DFT results

formula & case & functional & remark & total net Bader charge summed over the adsorbate atoms [e] & adsorption-induced work function shift Δφ [eV] & highest unscaled harmonic adsorbate frequency ω_max [cm⁻¹] \\
\hline
SiHCl3 adsorbed on the silicon-terminated (112) face of tetragonal MoSi2 already covered with 8.1 chlorine atoms per square nanometer & 1.24 nm² cell & rev-vdW-DF2 & the surface itself rearranges; the layer has a lower arrangement that the search missed; may include a further rebuilding of the surface & 0.00 & 0.15 & 2215 \\
Ru(acac)2(CO)2 adsorbed on Ru(0001) precovered with 23.9 B per nm² & 1.59 nm² cell, acac: acetylacetonate & rev-vdW-DF2 & the surface itself rearranges; the search may have missed a lower arrangement of the layer & -1.53 & -0.89 & 3104 \\